Simulation summary

crystal & space group & functional & elastic constant C$_{11}$ [GPa] & elastic constant C$_{12}$ [GPa] & elastic constant C$_{44}$ [GPa] \\
\hline
AgNi$_3$ & Fm$\bar{3}$m & PET-OMat-S (machine-learned potential) & 139.3 & 173.0 & 88.29 \\